DFT results

Calculations on potassium zinc gallium phosphide (KZnGa₃P₄) [R3m, rhombohedral] with r²SCAN yield a net magnetic moment of 0.00 μB per atom. Calculations on Na3BSe3 [P21/c] with HSE yield a net magnetic moment of 0.00 μB per atom. With r²SCAN, we obtain for terbium palladium arsenide (TbPdAs) [P6₃mc, hexagonal] (remark: 4f moments left out) a net magnetic moment of 0.00 μB per atom. With r2SCAN+rVV10, we obtain for CsTlGe2Te4 [P21/c] a net magnetic moment of 0.00 μB per atom. With HSE, we obtain for Li2AuAlSb2 [Pna21] a net magnetic moment of 0.00 μB per atom. With r2SCAN+rVV10, we obtain for Na₃Bi₄O₄Cl₇ [I4/mmm, tetragonal] a net magnetic moment of 0.00 μB per atom. Calculations on 2H-SiC [P63mc] with r²SCAN yield a net magnetic moment of 0.00 μB per atom. With r2SCAN+rVV10, we obtain for BaCaPCl [R3m, rhombohedral] a net magnetic moment of 0.00 μB per atom. With GGA-PBEsol, we obtain for Ir₅SiB₂ [I4/mcm, tetragonal] a net magnetic moment of 0.00 μB per atom. Calculations on Ti₃Ni₂Ga intermetallic [Fd-3m, cubic] with r²SCAN yield a net magnetic moment of 0.26 μB per atom. With r²SCAN, we obtain for Ti₄CN₃ [Pm-3m, cubic] a net magnetic moment of 0.00 μB per atom. With HSEsol, we obtain for CuBe₂BS₄ [I-4, tetragonal] a net magnetic moment of 0.00 μB per atom. With r2SCANh, we obtain for Ba2SrCa2Ge2N6 [C2/c] a net magnetic moment of 0.00 μB per atom. With r²SCAN, we obtain for NaAgAs2Se4 [Pc] a net magnetic moment of 0.00 μB per atom. Calculations on BeNiAs2O7 [P1] with r2SCAN+U (remark: the magnetic order is undecided) yield a net magnetic moment of 0.18 μB per atom. With r²SCAN, we obtain for LiCu intermetallic [Pm-3m, cubic] a net magnetic moment of 0.00 μB per atom. With r²SCAN, we obtain for YHf₂Cu₂ intermetallic [I4/mmm, tetragonal] a net magnetic moment of 0.00 μB per atom. Calculations on lanthanum yttrium chromium oxide (La₃YCr₄O₁₆) [P-4m2, tetragonal] with r2SCAN+U yield a net magnetic moment of 0.00 μB per atom. With r2SCAN+rVV10, we obtain for Sr3Sn2O5S2 [I4/mmm] a net magnetic moment of 0.00 μB per atom. With HSE, we obtain for zinc tin oxide (Zn₃Sn₄O₇) [Cmc2₁, orthorhombic] a net magnetic moment of 0.00 μB per atom. With GGA-PBEsol, we obtain for zirconium niobium beryllium germanide (ZrNb₂Be₂Ge₂) [Immm, orthorhombic] a net magnetic moment of 0.00 μB per atom. With r2SCAN+rVV10, we obtain for Li₂GeSe₃ [Imm2, orthorhombic] a net magnetic moment of 0.00 μB per atom. Calculations on lead lanthanum selenide (PbLa₂Se₄) [I-42d, tetragonal] with HSEsol yield a net magnetic moment of 0.00 μB per atom. Calculations on vanadium nickel boride (V₃NiB₅) [Cmcm, orthorhombic] with r²SCAN (remark: the magnetic order is undecided) yield a net magnetic moment of 0.03 μB per atom. With vdW-DF-cx, we obtain for tantalum carbide [P6₃/mmc, hexagonal] a net magnetic moment of 0.00 μB per atom. Calculations on TiW₅Re₂ intermetallic [R-3m, rhombohedral] with r²SCAN yield a net magnetic moment of 0.00 μB per atom. With r2SCANh, we obtain for NdNbO4 [P2/c] (remark: 4f moments left out) a net magnetic moment of 0.00 μB per atom. Calculations on Y2PaRu2 [Fdd2] with r²SCAN yield a net magnetic moment of 0.00 μB per atom. With HSE06+D3, we obtain for K2ZrO3 [Pnma] a net magnetic moment of 0.00 μB per atom. Calculations on Y₁₂Cu₅Sn intermetallic [Immm, orthorhombic] with r²SCAN yield a net magnetic moment of 0.00 μB per atom. With r²SCAN, we obtain for Be₃Si₄CN₆ [R3, rhombohedral] a net magnetic moment of 0.00 μB per atom. Calculations on yttrium zirconium oxide (Y₃ZrO₆) [R-3, rhombohedral] with r2SCAN+rVV10 yield a net magnetic moment of 0.00 μB per atom.